DFT results

Task: estimate the PBEsol result for a neutral vacant carbon site (Va_C) (site 2 of 2) in hexagonal Zr4AlC3 (P63/mmc) (48-atom cell, from the pure elements).
Answer: formation energy 2.43 eV

Task: estimate the mBEEF result for a neutral vacant nickel site (Va_Ni) in tetragonal MoRu2Ni (P4/mmm) (32-atom cell, from the pure elements) (remark: doubtful: it includes the strain energy of another functional's geometry).
Answer: formation energy 3.03 eV

Task: estimate the PBEsol result for a neutral vacant selenium site (Va_Se) (next to 4 Pd) in tetragonal Pd5CuSe8 (I-4m2) (28-atom cell, from the pure elements).
Answer: formation energy 1.59 eV

Q: What does r²SCAN give for a neutral Se vacancy in a sheet of Hf2TaSe6 (36-atom cell, from the pure elements)?
A: The formation energy is 3.03 eV.

Task: estimate the rMS-RPBEl result for neutral carbon in an interstitial position (C_i) in tetragonal Zr4FeGa (P4/mcc) (24-atom cell, from the pure elements) (remark: doubtful: it includes the strain energy of another functional's geometry).
Answer: formation energy -0.07 eV

Task: estimate the HSE06 result for a neutral As interstitial in Sc3AsS2 (Immm) (30-atom cell, from the pure elements) (remark: doubtful: it includes the strain energy of another functional's geometry).
Answer: formation energy 3.59 eV

Q: What does r²SCAN-L give for a neutral tellurium self-interstitial (Te_i) in trigonal ZrPtSe2Te2 (P-3m1) (24-atom cell, from the pure elements) (remark: doubtful: it includes the strain energy of another functional's geometry)?
A: The formation energy is 2.86 eV.

Q: What does vdW-DF2 give for neutral nitrogen in an interstitial position (N_i) in rhombohedral Ti4SnTe8 (R-3m) (26-atom cell, from the pure elements) (remark: doubtful: it includes the strain energy of another functional's geometry)?
A: The formation energy is -0.79 eV.

Q: What does HSE06 give for a neutral Ga-on-Al antisite (next to 1 N) in Ga2AlNP2 (Cm) (36-atom cell, from the pure elements) (remark: doubtful: it includes the strain energy of another functional's geometry)?
A: The formation energy is 0.50 eV.

Q: What does r²SCAN+D3(BJ)-ATM give for a neutral Se-on-S antisite (site 2 of 2) in TiSn3S2Se6 (P3m1) (36-atom cell, from the pure elements) (remark: doubtful: it includes the strain energy of another functional's geometry)?
A: The formation energy is 0.20 eV.

Task: estimate the HSE06 result for neutral oxygen in an interstitial position (O_i) in orthorhombic Ga2AlP2As (Pmm2) (24-atom cell, from the pure elements) (remark: doubtful: it includes the strain energy of another functional's geometry).
Answer: formation energy -1.10 eV

Task: estimate the HSE06 result for a neutral yttrium antisite on the gallium site (Y_Ga) in hexagonal CaYPd4Ga2 (P-6m2) (32-atom cell, from the pure elements) (remark: doubtful: it includes the strain energy of another functional's geometry).
Answer: formation energy 0.68 eV